Calculated properties

tetragonal CGe4Sn [I-4m2], (100) face, H-capped slab of thickness 5.7 Å; HISS (remark: doubtful: this k-mesh is coarse for a metal); electron affinity: 3.67 eV
trigonal CsIO6Ti [P312], (11-20) face, 5.2 Å thick; HSE06 hybrid DFT; electron affinity: 3.74 eV
orthorhombic CuGeNO [Pmc2_1], (010) face, 6.7 Å thick; SOGGA; electron affinity: 4.53 eV
orthorhombic AsBa2BiCd [Cmc2_1], (100) face, 9.4 Å thick; r2SCAN meta-GGA; electron affinity: 2.66 eV
rhombohedral Br6Li2RbSb [R-3], (10-10) face, 7.9 Å thick; DFT (PBEsol); electron affinity: 4.55 eV
tetragonal Cs2H4Ni [I4/mmm], (100) face, 15.2 Å thick; DFT (PBEsol); electron affinity: 1.93 eV
phosphorus (P), sheet; EV93; electron affinity: 3.74 eV
rhombohedral At2Cd [R-3m], sheet, 3 ML; r2SCAN+D3(BJ); electron affinity: 3.98 eV